Computed values

Sc2BC2 (space group I4/mmm), neutral B vacancy, under -0.75% of biaxial strain in the (001) plane, 25-atom cell, from the pure elements; PET-OMat-S (machine-learned potential); energy of formation 2.90 eV
CaF2-type CoSi2, neutral cobalt antisite on the silicon site (Co_Si), supercell size: 48 atoms, chemical potential limit: Si-rich; r²SCAN (remark: doubtful); energy of formation 2.38 eV
LiBiTi2O6 (space group Pm), neutral O vacancy (next to 2 Li and 2 Ti), 30-atom cell, from the pure elements; SevenNet-0 (machine-learned potential); energy of formation 5.39 eV
FeCaOS (space group P6_3mc), neutral iron vacancy (V_Fe), 32-atom supercell, referenced to the pure elements; GGA-PBEsol (remark: not the ground state); energy of formation 0.61 eV
Ga2TeSe (space group P6_3mc), neutral gallium self-interstitial (Ga_i), 32-atom supercell, referenced to the pure elements; PET-OMat-S+D3(BJ) (machine-learned potential); energy of formation 0.83 eV
zinc hafnium tin oxide (Zn2HfSnO6) (space group R3), neutral zinc vacancy (V_Zn) (site 2 of 2), 40-atom supercell, referenced to the pure elements; GGA-PBE; energy of formation 5.13 eV
C (space group Fd-3m), neutral single vacancy (V_C), 54-atom supercell, referenced to the pure elements; GGA-PBEsol; energy of formation 6.20 eV; vs measured: C (graphite, P63/mmc): vacancy formation energy 7 eV (experimental estimate)
Al5P4As (space group R3m), neutral aluminum vacancy (V_Al) (site 3 of 5), 30-atom supercell, referenced to the pure elements; MACE-MPA-0+D3(BJ) (machine-learned potential); energy of formation 3.97 eV
AlInBN3 (space group Cm), neutral boron antisite on the aluminum site (B_Al) (site 2 of 2), 36-atom supercell, referenced to the pure elements; PET-OMat-S (machine-learned potential); energy of formation 1.25 eV
Sb4SSe5, neutral selenium vacancy (V_Se) (site 1 of 3) in a sheet, 20-atom supercell, referenced to the pure elements; PET-OMat-S (machine-learned potential); energy of formation 1.70 eV
LaScNb2O8 (space group I-4), neutral Nb vacancy (site 1 of 2), 24-atom cell, from the pure elements; GGA-PBEsol (remark: doubtful: it includes the strain energy of another functional's geometry); energy of formation 15.65 eV
intermetallic MgPt2In3 (space group R3m), neutral boron interstitial (B_i), 24-atom supercell, referenced to the pure elements; PET-OMAD-S (machine-learned potential); energy of formation 2.08 eV
lead titanium tin oxide (Pb2TiSnO6) (space group Amm2), neutral tin antisite on the lead site (Sn_Pb), 30-atom supercell, referenced to the pure elements; GGA-PBE; energy of formation 0.13 eV
yttrium tantalum niobium oxide (Y2TaNbO8) (space group C2), neutral oxygen vacancy (V_O) (site 4 of 4), 24-atom supercell, referenced to the pure elements; r²SCAN; energy of formation 6.71 eV
LiOH, neutral Li vacancy in a sheet, 24-atom cell, from the pure elements; WC; energy of formation 5.17 eV
Pt3TeSSe4 (space group Cm), neutral Te-on-Se antisite (site 4 of 4), 27-atom cell, from the pure elements; r²SCAN+D3(BJ); energy of formation 0.28 eV